Simulation summary

orthorhombic NbZrTi₂N₄ (Pmm2), on the lattice of HfZrTi2N4 / r2SCAN / electron-phonon mass enhancement parameter λ: 0.586 / average distance an electron travels between collisions at 300 K: 3.791 nm
rhombohedral Mo₄SnPb₃O₁₆ (R3) / PBEsol / average volume per atom: 16 Å^3/atom
monoclinic K₂CdThTe₄ (P2/m) / PET-MAD-S 1.6 (machine-learned potential) / G_VRH: 16.43 GPa / Hill-averaged Young's modulus: 41.04 GPa / isotropic Poisson ratio (VRH): 0.249 / longitudinal acoustic velocity (polycrystalline average): 3.034 km s⁻¹ / polycrystalline shear wave velocity: 1.754 km s⁻¹ / Debye temperature from elastic constants: 175.2 K
monoclinic Ga₂In₂N₃As (Cm) / PBEsol / minimum optical phonon frequency ω_min at the Γ point (imaginary modes negative): 30.45 cm-1
trigonal RbScGeCl₆ (P312) / PBEsol (remark: doubtful: two programs disagree under PBEsol) / orientationally averaged effective hole mass (harmonic average): 9.037 m₀
Cs2AuBr (R-3m) / vdW-DF2 / G_VRH: 5.08 GPa / Hill-averaged Young's modulus: 13.22 GPa / elastic modulus C11: 17.64 GPa / elastic modulus C12: 5.93 GPa / elastic modulus C13: 9.42 GPa
orthorhombic ordered Zn₀.₂₅Hg₀.₇₅Se (Amm2) / HSE06 / computed band gap Eg: 0.4 eV
cubic CaSnF₆ (Fm3̄m), at 4 GPa / PBEsol / minimum optical phonon frequency ω_min at the Γ point (imaginary modes negative): -78.23 cm-1 / direction-averaged optical dielectric constant: 1.935 / static refractive index n(0) averaged over directions: 1.391 / Δn (ne − no): 0.000
trigonal Ba₃OS₂ (P3̄m1) / PBEsol / elastic modulus C13: 37.19 GPa / elastic modulus C33: 83.75 GPa / elastic modulus C44: 35.92 GPa / isotropic Poisson ratio (VRH): 0.297 / longitudinal acoustic velocity (polycrystalline average): 4.163 km s⁻¹ / polycrystalline shear wave velocity: 2.238 km s⁻¹
monoclinic MgMoO₄ (C2/c) / r2SCAN+D3(BJ) (remark: doubtful) / conduction-band effective mass: 4.33 m₀
monoclinic TaCoRh (C2/m) / HSE06 / B0: 269 GPa
orthorhombic ordered TiSe₀.₅S₀.₅ (Imma) / BEEF-vdW (remark: doubtful: it relaxed to a cell whose proportions differ from the given one's by over 8%) / D(E) averaged from about 0.2 eV below to about 0.2 eV above EF: 0.747 states/eV per atom
rhombohedral Li₂ZrI₆ (R3̄) / LDA (remark: without LO-TO splitting) / maximum zone-center phonon frequency (no LO-TO splitting): 287 cm-1
tetragonal Mn₄HgSeTe₄ (I4̄), on the lattice of Cd4HgSeTe4 / PBEsol / net magnetic moment μ: 2.0 μ_B/atom
tetragonal Au₂InPd₂Sb (P4̄m2) / r2SCAN / computed band gap Eg: 0.0 eV
tetragonal Zn₂SnGeP₄ (I4̄) / PBEsol (remark: without LO-TO splitting) / maximum zone-center phonon frequency (no LO-TO splitting): 367 cm-1